DFT-r2SCAN predicts that neutral Li in an interstitial position in tetragonal Ge₂SiN₄ (space group I4̄2d) (28-atom cell) has a largest displacement magnitude among host-lattice atoms of 0.219 angstrom.